Calculated properties

| compound | case | functional | remark | average bond length around Zn [Å] | Zn offset from the regular lattice position [Å] | magnetic moment per dopant atom [Bohr magnetons] | average bond length of the replaced host atom before doping [Å] |
|---|---|---|---|---|---|---|---|
| cubic SiC (3C, F-43m) doped with 7.6×10²⁰ cm⁻³ Zn (1.56% of the C sites) | neutral dopants in a periodic supercell, lattice constants fixed at the undoped r2SCAN values, -43m site symmetry | r2SCAN | not checked against measurements | 2.154 | 0.00 | 2.03 | 1.887 |